At the HSE06 level, a Si dangling bond (backed by three C) with N in place of the Si near the interface of nitrided SiO2 on the polar faces of 4H-SiC (d = 0.7 Å into 4H-SiC, interface 1, 4H-SiC (0001) (Si face)/nitrided SiO2) (remark: one site in one model; one charge is only metastable; this method missed its lab check) shows a (+2/+1) charge transition level above the VBM of 4H-SiC of -0.27 eV, a (0/-1) charge transition level above the VBM of 4H-SiC of 3.17 eV and a (-1/-2) charge transition level above the VBM of 4H-SiC of 3.33 eV.